DFT results

Calculations on a C dangling bond (backed by three Si, a C adatom on the hollow site) with added H near the interface of SiO2 on the polar faces of 4H-SiC (model 3) (0.4 Å into a-SiO2 from interface 1 (a-SiO2 on Si-face (0001) 4H-SiC)) with DFT (r2SCAN) (remark: one site in one model; shallow levels aren't counted; a lower structure may be missing) yield a most stable charge state from the VBM to the CBM of 4H-SiC of 0.00 e.